First-principles data

When the polar o-phase of HfO2 (Pca2₁) ((111)-oriented film, +3% biaxial strain) is calculated with r2SCAN+rVV10, the effective coordination number of Hf is 6.6, the mean bond length of Hf is 2.142 Å, the effective coordination number of O is 3.3 and the mean bond length of O is 2.143 Å.

We ran RPBE + transition-state theory with r2SCAN vibrations on the Si vacancy on Y-terminated CrB-type YSi(010) (ideal cut, lowest-energy termination) (remark: the same calculation in r2SCAN missed its lab check on pure metals' adatoms; uses lower magnetic states in which it wasn't relaxed; this ideal face wouldn't be stable in equilibrium) and found that its log10 of the defect's own diffusion coefficient in cm²/s at 300 °C (along [001]) is -23.1, its log10 of the surface mass-transport diffusivity δD in cm³/s at 100 °C (along [001], stoichiometric crystal) is -63.2, its log10 of the surface mass-transport diffusivity δD in cm³/s at 300 °C (along [001], stoichiometric crystal) is -44.0 and its log10 of the surface mass-transport diffusivity δD in cm³/s at 400 °C (along [001], stoichiometric crystal) is -38.7.

When a wurtzite AlN(0001) slab between two MoSi2(110) contacts held at equal potential (8 cation planes thick, tetragonal MoSi2 strained to fit the film, abrupt single-domain model, at the interface that the polarization points toward) is calculated with r2SCAN+rVV10 (remark: not checked against measurements; an electrode reconstructed), the areal density of contacts from the film's Al to the electrode's Si is 8.0 per nm², the shortest length of contacts from the film's Al to the electrode's Si is 2.47 Å, the mean length of contacts from the film's Al to the electrode's Si is 2.67 Å, the areal density of contacts from the film's Al to the electrode's Mo is 9.3 per nm², the shortest length of contacts from the film's Al to the electrode's Mo is 2.64 Å and the mean length of contacts from the film's Al to the electrode's Mo is 2.91 Å.

When a tetragonal PbTiO3(001) thin film (space group P4mm) with palladium (001) top and bottom electrodes shorted together (16 cation planes thick, ending in TiO2 below and PbO above, fcc Pd strained to fit the film, abrupt single-domain model, polarized toward the top interface, planes counted from the interface that the polarization points away from) is calculated with r2SCAN+rVV10 (remark: not checked against measurements), the density of states at the Fermi level in cation plane 13 is 0.0011 per eV per cation, the density of states at the Fermi level in cation plane 14 is 0.0027 per eV per cation, the density of states at the Fermi level in cation plane 15 is 0.020 per eV per cation and the density of states at the Fermi level in cation plane 16 is 0.12 per eV per cation.

We ran r2SCAN+rVV10 on the reaction C4H7O* + H2O → butanal + OH* at a full inhibitor layer of butanal (bound by butanal → C4H7O* + ½ H2; 4.0 per nm²) on bare W(110) slab (A = 1.48 nm² per cell) (remark: this method missed its lab check on layers' densities and losses; other bonds change too) and found that its reaction energy (from the separated reactants to the separated products) is 1.00 eV and its desorption energy of the gaseous product is 1.38 eV.

We ran ωB97M-V//ωB97X-D3(BJ) on the gas-phase reaction RhCl(PF3)2 + N2H4 → Rh(NH2NH)(PF3)2 + HCl (remark: this method missed its lab check on transition metals' reaction enthalpies) and found that its reaction enthalpy at 298 K is -4.7 kJ/mol, its Gibbs energy of reaction at 100 °C and 1 bar is 4.4 kJ/mol, its Gibbs energy of reaction at 200 °C and 1 bar is 6.7 kJ/mol, its Gibbs energy of reaction at 300 °C and 1 bar is 8.7 kJ/mol and its Gibbs energy of reaction at 400 °C and 1 bar is 10.6 kJ/mol.

When Cu_2/ML-MoTe2 (ML = monolayer) (prior to any reaction with the substrate) is calculated with HSE06+D3(BJ)//r2SCAN+rVV10 (remark: the same calculation in r2SCAN+rVV10 missed its lab check), the energy of the heaped or upright form less the flat-lying form is 0.11 eV.

We ran DFT-r2SCAN on the germanium self-interstitial in germanium (Ge) (at the measured lattice, charge +2, atom: Ge with 10 Ge at 2.60 to 2.91 Å, part of the defect) and found that its Bader charge of Ge (ground state) is 0.30 e and its change in the Bader charge of Ge (from the perfect crystal) is 0.30 e.

When polar orthorhombic (Pca21) Hf0.5Zr0.5O2 with Ge on 6.25% of the cation sites (film constrained in plane to the (111) net of the polar phase, biaxially strained by 0%, own lowest-energy orientation, alloy modeled by one Hf15Zr15Ge2O64 SQS) is calculated with DFT-r2SCAN (remark: not checked against measurements), the shortest edge of the pseudocubic cell is 5.021 Å, the middle edge of the pseudocubic cell is 5.059 Å and the longest edge of the pseudocubic cell is 5.309 Å.

When an O atom (of a hydroxyl; neighbours Ga at 1.86 Å (which has 4 O), Zn at 1.91 Å (4 O); H at 1.005 Å; 1.0 Å from the defect) at interstitial H (charge +1; as a hydroxyl; nearest metals Zn at 2.4 Å, Ga at 2.5 Å, Zn at 2.6 Å, Zn at 2.8 Å and Zn at 2.9 Å) in amorphous phase of In-Ga-Zn-O with 1:3:6 cation stoichiometry is calculated with r2SCAN ΔSCF (remark: a learned potential made the glass; without the cell's charged background, about 0.2 eV higher per unit of positive charge), the core-level O 1s binding-energy shift (relative to its element's mean in the defect-free film) is 1.42 eV.

We ran HSE06 on r2SCAN geometries on an In atom (bonded to 5 O; to 6 O without the defect; 2.97 Å from the defect) at interstitial H (charge +1; as a hydroxyl; nearest metals In at 2.8 Å, Zn at 2.9 Å, In at 3.0 Å, Zn at 3.0 Å and In at 3.1 Å) in low-density non-crystalline InGaZnO4 (mass density 5.24 g/cm³) (remark: such values missed their lab check, which had only other elements; a learned potential made the glass; includes a lasting rearrangement of the glass) and found that its quadrupole coupling C_Q of ¹¹⁵In is 288 MHz.

When the reaction HfCl4 → HfCl3* + Cl* (dissociative adsorption) on bare hexagonal La2O3(0001) (A = 1.20 nm² per surface cell) is calculated with r2SCAN+rVV10, the length of the new Hf-O bond in the product is 1.86 Å and the length of the new Cl-La bond in the product is 3.17 Å.

When gaseous NI2⁺ (triplet, cation of: nitrogen diiodide) is calculated with PBE0-D3(BJ)//ωB97X-D3(BJ) (remark: the singlet is spin-contaminated, so the true gap may differ much; a ground state's spin is unsure), the electronic energy of the singlet relative to the triplet is 0.06 eV.

When the vacancy–vacancy complex (V_N–V_Ga) in gallium nitride (GaN) (charge -1, spin 1/2, about C1 symmetry, nucleus: Ga with 4 N at 1.92 to 1.96 Å, 1.92 Å from the atom with the most spin, the higher in isotropic coupling's size of 2 such) is calculated with DFT-HSE06 (remark: the isotropic part lacks core polarization), the isotropic ⁶⁹Ga hyperfine coupling a is -101 MHz and the axial ⁶⁹Ga hyperfine coupling b (A∥ = a + 2b) is 1.11 MHz.

We ran harmonic transition-state theory on optB88-vdW//rev-vdW-DF2 on the reaction CH3O* → CH3* + O* on Sc/Si-terminated ScSi(010) (axes c < a < b) (remark: the same calculation in rev-vdW-DF2 missed its lab check on barriers; the program warned about an electronic state) and found that its log10 of the backward rate constant in s⁻¹ (300 °C, per site at unit coverages) is -7.7.

We ran optB88-vdW//rev-vdW-DF2 on the reaction Al(CH3CH(CH3)O)Cl* → Al(CH3CH(CH3)O)* + Cl* on Al-terminated γ-TiAl(110) (remark: this method puts whole depositions too far uphill) and found that its reaction energy (each species adsorbed separately) is 0.86 eV.

When Ni2MgLa2 (#127) (r²SCAN geometry) is calculated with r2SCAN + spin-orbit coupling + Boltzmann transport with a constant mean free path (remark: the same calculation in r2SCAN missed its lab check), the ordinary weak-field Hall coefficient at 295 K (negative if electron-like) (field along a) is -1.09 ×10⁻¹⁰ m³/C, the ordinary weak-field Hall coefficient at 295 K (negative if electron-like) (field along c) is -1.15 ×10⁻¹⁰ m³/C and the ordinary weak-field Hall coefficient at 295 K (negative if electron-like) (averaged over directions) is -1.11 ×10⁻¹⁰ m³/C.

We ran DFT (LDA) on brookite TiO2 with 1 Al for Ti and 1 Cl for O in 16 formula units (most favorable arrangement found, no external stress) (remark: the same calculation in r2SCAN+rVV10 missed its lab check; the rutile cell can't hold a distortion that may lower it; these methods wrongly put other TiO2 phases below rutile; the brookite cell's phonons weren't tested) and found that its energy relative to the rutile phase is -20.3 meV per formula unit.

We ran r2SCAN+rVV10//rev-vdW-DF2 on solid Sn(C10H22Se2)Cl4 (C10H22Se2 has SMILES CCCC[Se]CC[Se]CCCC) (C2/c phase, molecular solid, 2 formula units in each primitive cell) (remark: the same calculation in rev-vdW-DF2 missed its lab check on differences between like compounds; melting and decomposition are ignored) and found that its log10 of the vapor pressure in Pa (25 °C) is -13.4, its log10 of the vapor pressure in Pa (250 °C) is 0.2, its log10 of the vapor pressure in Pa (300 °C) is 1.8, its log10 of the vapor pressure in Pa (350 °C) is 3.1 and its sublimation temperature at a vapor pressure of 1 Torr is 585 K.

We ran r2SCAN+rVV10 on rock-salt AlN co-doped with 12.5 at.% Mg and 12.5 at.% Zr (cation basis) (fully relaxed, single Al36Mg6Zr6N48 SQS) and found that its effective coordination number of Al is 5.8, its mean bond length of Al is 2.049 Å, its effective coordination number of Zr is 5.9, its mean bond length of Zr is 2.153 Å, its effective coordination number of Mg is 5.8 and its mean bond length of Mg is 2.142 Å.

We ran scalar-relativistic Hartree-Fock on the K + Cu system (two neutral atoms in free space) (most stable electronic state found, E = 0 for the dissociated atoms) (remark: not checked against measurements) and found that its interaction energy (1.8 Å apart) is 4.086 eV, its interaction energy (2 Å apart) is 2.320 eV and its interaction energy (2.2 Å apart) is 1.299 eV.

When the fluorine–vacancy complex (F_i–V_Si) in silicon (Si) (overall spin moment 0 μB when the defect charge is +1, 1 μB when it is 0) is calculated with DFT-HSE06 (remark: such values missed their lab check), the relaxation energy (charge +1, from the geometry of charge 0) is 0.19 eV, the Huang Rhys factor (charge +1, from the geometry of charge 0) is 15, the effective phonon energy (charge +1, along the +1/0 configuration coordinate) is 12 meV, the relaxation energy (charge 0, from the geometry of charge +1) is 0.10 eV, the Huang Rhys factor (charge 0, from the geometry of charge +1) is 7.7 and the effective phonon energy (charge 0, along the +1/0 configuration coordinate) is 13 meV.

We ran HSE06-D3(BJ)//r2SCAN+rVV10 on the etch step (*O)GeF3 + H2O(g) → *OH + GeF3(OH)(g) (H2O breaking the last Ge-O back bond; once the site has reacted with 2 HF; Ge in place of the reacting Si atom; the site also has a dative bond to *OH) on α-cristobalite SiO2(101) with 4.9 single silanols per nm² (1.63 nm² cell) and found that its calculated gap of the thin slab with its surface states (before the step) is 6.71 eV, its highest occupied level of the slab (before the step, relative to vacuum) is -8.94 eV, its lowest unoccupied level of the slab (before the step, relative to vacuum) is -2.24 eV, its calculated gap of the thin slab with its surface states (after the step, with any gaseous product gone) is 7.60 eV, its highest occupied level of the slab (after the step, with any gaseous product gone, relative to vacuum) is -9.07 eV and its lowest unoccupied level of the slab (after the step, with any gaseous product gone, relative to vacuum) is -1.47 eV.

When an interstitial ruthenium atom in gallium arsenide (GaAs) (most stable configuration of each charge state) is calculated with DFT-HSE06, the relaxation volume (charge +1, Fermi level at the valence band top) is 6.7 Å³, the relaxation volume (charge +1, Fermi level at the conduction band bottom) is 25.4 Å³, the slope of the formation energy with tensile biaxial strain in the (001) plane (charge +1, Fermi level at the valence band top, minimum over orientations) is -70 meV/%, the slope of the formation energy with tensile biaxial strain in the (001) plane (charge +1, Fermi level at the valence band top, maximum over orientations) is 36 meV/%, the slope of the formation energy with tensile strain under uniaxial stress along [110] (charge +1, Fermi level at the valence band top, minimum over orientations) is -34 meV/% and the slope of the formation energy with tensile strain under uniaxial stress along [110] (charge +1, Fermi level at the valence band top, maximum over orientations) is 18 meV/%.

We ran HSE06 on r2SCAN geometries on a Ga atom (bonded to 4 O; 2.88 Å from the defect) at an O vacancy holding two H (charge +2; as one H on metal and a hydroxyl; the missing O was bonded to 2 In and 1 Zn; nearest metals In at 2.0 Å, In at 2.1 Å, Zn at 2.3 Å, In at 3.2 Å and Zn at 3.3 Å) in amorphous phase of In-Ga-Zn-O with 5:1:3 cation stoichiometry (remark: such values missed their lab check; a learned potential made the glass) and found that its quadrupole coupling C_Q of ⁷¹Ga is 18.4 MHz.

When F on O's site in bixbyite In2O3 (Ia-3) (charge +1, atom: O with 4 In at 2.17 to 2.24 Å and 1 F at 2.76 Å, 2.8 Å from the defect) is calculated with DFT-r2SCAN, the Bader charge of O (ground state) is -1.27 e and the change in the Bader charge of O (from the perfect crystal) is 0.02 e.

When an interstitial O2 molecule in amorphous In-Ga-Zn oxide (In:Ga:Zn = 3:1:2) (adjacent to a void, where the charge 0 state is a triplet O2 molecule with no metal bound to either O) is calculated with DFT-HSE06 (remark: a learned potential made the glass; not checked against measurements, and a related check on crystals missed; one site in one model; includes a lasting rearrangement of the glass), the effective correlation energy U is -0.64 eV.

We ran r2SCAN+rVV10 on an N atom (bonded to 2 C and Si; one of 2 alike) of intact adsorbed SiH(NMe2)3 on amorphous Al2O3 with 7.2 OH groups/nm² (surface coverage 0.90 nm⁻²) (remark: one small patch, and a learned potential made the glass; the surface is metastable, as it has a lower form) and found that its bond length N-C is 1.45 Å, its bond length N-Si is 1.72 Å and its height above the adsorbate-free surface's top heavy atom is 2.0 Å.

We ran HSE06-D3(BJ)//r2SCAN+rVV10 on the etch step *AlF + HF(g) → *AlF-F + H (on 1 N) (HF splitting its H-F bond) on AlN(0001), with three F for every four top Al atoms (site with one N initially coordinated to four Al (1.91, 1.91, 1.91, 1.91 Å), 1.00 nm² surface cell) (remark: not checked against measurements; a higher saddle may lie on the way; the polar slab has an unscreened field; the saddle covers only a later part of the step) and found that its activation barrier (from the adsorbed state) is 1.29 eV and its transition-state energy (relative to the separated reactants) is -0.10 eV.

When monoclinic P21/c ZrO2 with 6.25% cation-site Sm doping and 1.56% of O sites vacant for charge compensation (fully relaxed, single Zr30Sm2O63 SQS) is calculated with r2SCAN+rVV10, the mean static permittivity (at fixed strain) is 19.6, the lowest principal static permittivity (at fixed strain) is 16.5, the middle principal static permittivity (at fixed strain) is 20.3 and the highest principal static permittivity (at fixed strain) is 22.0.

We ran r2SCAN+rVV10 on an inhibitor layer of aniline (bound by aniline → C6H6N* + ½ H2) on bare Mo(110) (1.54 nm² cell, 0.7 molecules per nm²) and found that its work function is 4.17 eV.

When Ir(CH2CHCH2)2(a) → Ir(CH2CHCH2)(a) + CH2CHCH2(a) on the iridium (111) surface is calculated with rev-vdW-DF2 (remark: this method missed its lab check; the saddle is mainly another motion than the bond's breaking), the activation barrier from the adsorbed reactant is 0.59 eV.